Calculated properties

Ge-doped 4H-SiC (P6₃mc, 1.3×10²¹ cm⁻³, 2.78% of C sites substituted), neutral impurity under periodic boundary conditions, cubic-like (k) site surrounded by 4 Si, site-symmetry group 3m, cell held at the undoped r2SCAN lattice, without spin-orbit coupling / DFT-r2SCAN (remark: not checked against measurements; another form is close in energy, and other methods may prefer it; the valence band edge is ill-defined) / calculated mean energy of the lowest impurity band in the gap (above the valence band edge) 0.17 eV / calculated bottom of the lowest impurity band in the gap (above the valence band edge) -0.08 eV / calculated top of the lowest impurity band in the gap (above the valence band edge) 0.68 eV / filling of the lowest impurity band in the gap 100 % / share on Ge of the lowest impurity band in the gap 26 % / share on Ge's neighbors of the lowest impurity band in the gap 17 %